Simulation summary

formula & space group & case & theory & remark & top optical phonon [cm⁻¹] \\
\hline
Sr2Y2CuAgSe6 & Amm2 & - & DFT-PBEsol & without LO-TO splitting & 199 \\
Mg4Au4Al3Ga & P-43m & - & DFT-r2SCAN & without LO-TO splitting & 286 \\
hexagonal intermetallic NiSn & P6$_3$/mmc, hexagonal & under uniaxial strain of -0.75% in the [0001] direction & WC & without LO-TO splitting & 297 \\
monoclinic YWN$_3$ (yttrium tungsten nitride) & P2$_1$/m, monoclinic & - & DFT-PBEsol & without LO-TO splitting & 942 \\
rhombohedral NbSn$_2$S$_6$ (niobium tin sulfide) & R-3, rhombohedral & - & rVV10 & without LO-TO splitting & 323 \\
PtTe2 & P-3m1 & -1.6% biaxial strain in the (0001) plane & DFT-HSE06 & without LO-TO splitting & 183 \\
rhombohedral Cu$_3$NbSe$_3$Te & R3m, rhombohedral & - & DFT-r2SCAN & without LO-TO splitting & 313 \\
LuMo5 & P4/mmm & +1% uniaxial strain along [100] & PET-OMAD-S (machine-learned potential) & without LO-TO splitting & 251 \\